Simulation summary

Within r²SCAN + spin-orbit coupling, conduction electrons in Y2CdGe2 in P4/mbm (remark: The undoped crystal's own electrons and holes change the coefficient by 10 μV/K or more up to 10²¹ per cm³ at 300 K, up to 10²¹ at 600 K and up to 10²¹ at 900 K, and the second set's often at heavier doping and lower temperature too. Those values, of which some even have their sign reversed, hang on the overlap, and on giving electrons and holes the same relaxation time. r2SCAN can close a real gap. HSE06 gives these bands no gap) is found to have a thermopower S with 1e+18 carriers/cm³ at 900 K of 6 uV/K, a thermopower S with 1e+19 carriers/cm³ at 900 K of 6 uV/K, a thermopower S with 1e+20 carriers/cm³ at 900 K of 6 uV/K and a thermopower S with 1e+21 carriers/cm³ at 900 K of 7 uV/K.
Conduction electrons in BaZnSi in P63/mmc was studied in r²SCAN + spin-orbit coupling (remark: The undoped crystal's own electrons and holes change the coefficient by 10 μV/K or more up to 10²¹ per cm³ at 300 K, up to 10²¹ at 600 K and up to 10²¹ at 900 K, and the second set's often at heavier doping and lower temperature too. Those values, of which some even have their sign reversed, hang on the overlap, and on giving electrons and holes the same relaxation time. r2SCAN can close a real gap. HSE06 gives these bands no gap), where its thermopower S with 1e+18 carriers/cm³ at 900 K equals 2 uV/K, its thermopower S with 1e+19 carriers/cm³ at 900 K equals 2 uV/K, its thermopower S with 1e+20 carriers/cm³ at 900 K equals 1 uV/K and its thermopower S with 1e+21 carriers/cm³ at 900 K equals -10 uV/K.